Computed values

compound, case, theory, remark, "integrated IR absorption intensity per cell, polarised along the surface normal [km/mol]"
hydroxylated (101) face of α-cristobalite SiO2 with 4.9 OH nm⁻² present as single silanols, "band of the O-H stretch of OH bonded to Si (one mode per cell) at the reacting site after the step O-H* + RuCpEt(CO)2 → O-Ru(C5H5)(CO)2* + C2H6, simulation cell of 1.6 nm²", r2SCAN+rVV10, not checked against measurements; the product may have lower forms, 6.0